## As1 P1 S6 Sn1 (R3, no. 146)
DFT-PBEsol results
theoretical band gap: 0.00 eV